BaPbSn2O6 [Amm2] | PBEsol+U (remark: doubtful) | harmonic mean of the directional hole effective masses: 1.237 m_0
IrPdSi2 [Pmc21] | LAK | formation enthalpy: -0.55 eV atom⁻¹
Sc4AgNi2Mg [R-3m] | DFT (PBEsol) | c33: 119.6 GPa | c44: 23.76 GPa | ν_H: 0.366 | longitudinal acoustic velocity (polycrystalline average): 4.979 km/s | isotropic aggregate V_S: 2.290 km/s | θ_D from elastic constants: 294.3 K
CMoTi₂ [Cmcm] | PET-OMat-S (machine-learned potential) | mean atomic volume: 13.2 Å³/atom
normal spinel Mg₂O₄Sn | MACE-MPA-0 (machine-learned potential) | formation enthalpy: -2.38 eV atom⁻¹
FeK₂O₆Ru [R3m], uniaxial strain ε = -1% along [0001] | r2SCAN meta-GGA | electronic density of states near the Fermi level (within about 0.2 eV): 0.161 states/eV per atom | spin polarization near E_F: 14.77 % | maximum site-projected spin moment: 1.709 μB | energy relative to the unstrained structure: 0.463 meV atom⁻¹ | σ_uniaxial (tensile > 0): -0.737 GPa
ScTiFe2C [P4/mmm], on the lattice of ScMnFe2C | HSE06 hybrid DFT | calculated bandgap energy: 0.00 eV
Cu₃Li [Pm3̄m], cell parameters taken from AuCu₃ | DFT (PBEsol) | average nearest-neighbor distance: 2.638 Å | average distance from the Li site to its 12 nearest neighbors: 2.638 Å
wurtzite-kesterite Ag₂S₄SiZn, +1.5% strain along the [001] axis, no transverse cell relaxation | r2SCAN meta-GGA | m_e*: 0.22 m_0
FeCo2Ni2Pt [Amm2], Amm2 order with 71% unlike pairs | DFT (PBEsol) | mean atomic volume: 11.4 Å³/atom
AsB₃N₂ [R32], -0.75% isotropic strain within the (0001) plane | rVV10 | mean atomic volume: 13.2 Å³/atom
CoNi₂Zn [P4/mmm] | RPA@PBEsol (remark: doubtful: it includes the strain energy of another functional's geometry) | formation enthalpy: -0.10 eV atom⁻¹
Hg5SnSe4Te2 [Pmm2] | DFT-LDA | calculated bandgap energy: 0.00 eV
CaO₆WZr [P312] | PET-OMat-S (machine-learned potential) | incompressibility: 97 GPa
ordered Zr₀.₂₅Ti₀.₇₅O₂ [Cm] | HSE06 hybrid DFT | calculated direct band gap: 4.580 eV
cubic Ge₂In₂O₇, -1.5% isotropic strain within the (111) plane | PBE0 | calculated bandgap energy: 4.03 eV; vs observed: unstrained Ge2In2O7 (C2/m): band gap 4.43 eV